Crystal; Symmetry; Case; Method; Remark; Result
IrSi; Pnma; Nb on Ir's site, rich limits set by the pure elements or spontaneous vacancies, ignoring other compounds; PBEsol on r2SCAN geometries; not checked against measurements; "solution energy (Ir-rich, Nb from bulk Nb) 0.84 eV; solution energy (Si-rich, Nb from bulk Nb) -0.61 eV"
amorphous AlN with one added Ag atom; -; for q = 0, averaged over cells with only the lowest-energy site of each counted; DD-PBE0 on r2SCAN geometries; "not checked against measurements; a learned potential made the glass; the glass settled further in some cells; charge or spin leaves the guest in some cells"; solution energy (against a free Ag atom) 0.10 eV